Calculated properties

Task: estimate the transition-state theory on rev-vdW-DF2//r²SCAN+rVV10 result for (benzene)(1,3-cyclohexadiene)ruthenium adsorbed on a full inhibitor layer of butanethiol (bound by BuSH → C4H9S* + ½ H2; 6.1 per nm²), less one molecule per cell, on clean (111) surface of copper (1.48 nm² slab cell, gas phase at 10 Pa) (remark: not checked against measurements; with estimated vibrations).
Answer: base-10 logarithm of the equilibrium fractional coverage of the intact adsorbate at 250 °C, without reactions -10.0

Q: What does r²SCAN+rVV10 give for Mo(CO)6 adsorbed on a full inhibitor layer of butyltrihydroxysilane (bound by Si(nBu)(OH)3 → SiC4H11O3* + ½ H2; 5.6 per nm²) on clean (100) surface of TiN (1.78 nm² periodic slab model) (remark: not checked against measurements)?
A: The adsorption energy for molecular (undissociated) adsorption, negative if favourable is -0.32 eV.

Task: estimate the r²SCAN+rVV10 result for MoO2Cl2 adsorbed on a full inhibitor layer of aniline (bound by aniline + NH2* → C6H6N* + NH3; 3.8 per nm²), less one molecule per cell, on aminated monoclinic HfO2(001) surface with 3.8 NH2 and 3.8 OH groups per nm² (all in bridging sites) (1.06 nm² periodic slab model) (remark: the slab has a lower form).
Answer: closest approach of the molecule's O to any surface Hf atom 2.49 angstrom, closest approach of the molecule's Cl to any surface Hf atom 2.80 angstrom, closest approach of the molecule's Mo to any surface O atom 2.03 angstrom, vertical position of the precursor's Mo atom relative to the topmost non-hydrogen atom of the unperturbed layer, positive above -2.6 angstrom and net molecular charge in the adsorbed state (Bader partitioning) -0.21 e

Q: What does transition-state theory on r²SCAN+rVV10 give for tris(acetylacetonato)ruthenium adsorbed on a full inhibitor layer of acetic acid (bound by AcOH → C2H3O2* + ½ H2; 7.6 per nm²), less one molecule per cell, on clean (0001) surface of ruthenium (1.57 nm² slab cell, gas phase at 10 Pa) (remark: not checked against measurements; with estimated vibrations)?
A: The base-10 logarithm of the equilibrium fractional coverage of the intact adsorbate at 250 °C, without reactions is -5.8.

Q: What does transition-state theory on ωB97M-V//r²SCAN+rVV10 give for the reaction O-[C5H10F3Si]* + MoO2Cl2 → O-MoOCl2(O[C5H10F3Si])* at a full inhibitor layer of (dimethylamino)dimethyl(3,3,3-trifluoropropyl)silane (bound by SiMe2(C2H4CF3)(NMe2) + H* → SiC5H10F3* + C2H7N; 2.1 per nm²) on amorphous SiO2 with 4.1×10¹⁴ OH/cm² (1.45 nm² slab cell, gas phase at 10 Pa) (remark: not checked against measurements; an unconfirmed saddle; one patch of a glass that a learned potential made; the product can fall back, so it assumes a further step that takes 1 s; the slab has a lower form; with estimated vibrations)?
A: The common logarithm of the net per-site reaction rate in s⁻¹ at 250 °C, competition from other reactions ignored is -14.4, the common logarithm of the net per-site reaction rate in s⁻¹ at 400 °C, competition from other reactions ignored is -12.4 and the common logarithm of the net per-site reaction rate in s⁻¹ at 550 °C, competition from other reactions ignored is -12.7.

Q: What does transition-state theory on optB88-vdW//r²SCAN+rVV10 give for tricarbonyl(cycloheptatriene)molybdenum adsorbed on a full inhibitor layer of pyridine (bound by pyridine → C5H4N* + ½ H2; 4.7 per nm²) on clean (110) surface of tungsten (1.48 nm² periodic slab model) (remark: not checked against measurements; with estimated vibrations)?
A: The Arrhenius activation energy of molecular desorption at 250 °C is 0.64 eV, the log10 of the molecular desorption rate constant in s⁻¹ at 150 °C is 10.3, the log10 of the molecular desorption rate constant in s⁻¹ at 250 °C is 11.7 and the log10 of the molecular desorption rate constant in s⁻¹ at 350 °C is 12.7.

Task: estimate the optB88-vdW//r²SCAN+rVV10 result for the reaction Hf(MeCp)2Me(OMe) → Hf(MeCp)2(OMe)* + Me* (opening one of the surface's Si-N bonds; Hf(MeCp)2Me(OMe) = methoxo(methyl)bis(methylcyclopentadienyl)hafnium) on amorphous Si3N4 surface with 4.3 F atoms and 4.3 NH groups per nm² (1.16 nm² periodic slab model) (remark: r2SCAN+rVV10 missed its lab check on barriers; its edge-sharing tetrahedra may be unusually reactive; one patch of a glass that a learned potential made; the saddle may be that of another motion; the slab has a lower form).
Answer: reaction barrier from the adsorbed state 1.22 eV and saddle-point energy relative to the isolated reactants 0.01 eV